VPd4Cu3 [Pmma], neutral Pd-on-V antisite, 32-atom cell, from the pure elements
functional: GAM
remark: doubtful: it includes the strain energy of another functional's geometry
formation energy: -0.63 eV

SnGe5 [Pmm2], neutral vacancy on the Ge sublattice (VGe) (site 7 of 7), 24-atom supercell, Sn-rich conditions
functional: r2SCAN+SOC
remark: doubtful: it includes the strain energy of another functional's geometry
formation energy: 2.60 eV

chalcopyrite CdSiAs2 [I-42d], S replacing As (SAs), 1 of 16 replaced
functional: DFT-PBEsol
energy of substitution: 0.21 eV

CuKS [Pnma], (001)-oriented surface, 12.4 Å thick film
functional: r2SCAN+D3(BJ)-ATM
IP: 3.87 eV